| Compound | Symmetry | Theory | Heat of formation [eV per atom] | experiment |
|---|---|---|---|---|
| orthorhombic Na2GdCl5 | Pnma, No. 62 | r2SCAN+rVV10 | -2.4 | - |
| tetragonal SrPd2Ga2 | I4/mmm, No. 139 | r2SCAN meta-GGA | -0.7 | - |
| tetragonal RbF2 | I4/mmm, No. 139 | r2SCAN meta-GGA | -2.0 | - |
| chalcopyrite TlAgS2 | - | HSE06 hybrid DFT | -0.2 | - |
| GdTi3Bi4 | Fmmm | r2SCAN meta-GGA | -0.5 | - |
| cubic CaFe3Ti4O12 | Im-3, No. 204 | r2SCAN meta-GGA | -2.7 | - |
| monoclinic Na3AgBi2O6 | C2, No. 5 | r2SCAN meta-GGA | -1.3 | - |
| monoclinic BaSr3SbI5 | Cm, No. 8 | r2SCAN+D3 | -1.8 | - |
| LuYCu2Te4 | P2/m | r2SCAN+rVV10 | -1.0 | - |
| trigonal RbVWBr6 | P3m1, No. 156 | r2SCAN+U+rVV10 | -1.1 | - |
| tetragonal Ta2ReNi2 | I4/mmm, No. 139 | r2SCAN meta-GGA | -0.4 | - |
| monoclinic Cd2SnBi3 | C2/m, No. 12 | r2SCAN meta-GGA | 0.1 | - |
| TiTaS4 | C2/m | r2SCAN+rVV10 | -1.4 | - |
| Co4F15 | P1 | r2SCAN+U | -1.7 | - |
| YSnF7 | P21/m | DFT (PBE) | -3.2 | - |
| tetragonal lithium metaphosphate (LiPO3) | P4122, No. 91 | r2SCAN meta-GGA | -2.4 | LiPO3 (monoclinic, P2/c): formation enthalpy -1254.8 kJ/mol (298 K) |
| tetragonal Na2AlF5 | P4/mmm, No. 123 | r2SCAN+rVV10 | -3.4 | - |
| rhombohedral CsInCl3 | R-3, No. 148 | r2SCAN+rVV10 | -1.8 | - |
| orthorhombic Tl2Hg3Ge2Se8 | P222, No. 16 | r2SCAN+rVV10 | -0.3 | - |
| orthorhombic CeTa3N5 | Cmcm, No. 63 | DFT (PBE) | -1.2 | - |
| trigonal Mg2Pd2Sn | P-3m1, No. 164 | r2SCAN meta-GGA | -0.6 | - |
| tetragonal strontium perrhenate (SrRe2O8) | I4/m, No. 87 | optB86b-vdW | -2.1 | - |
| fluorite silicon dioxide | - | DFT (PBE) | -1.5 | SiO2 (cristobalite): formation enthalpy -909.5 kJ/mol (298 K, marked uncertain) |
| LiSrCrF6 | P-31c | r2SCAN+U | -3.5 | - |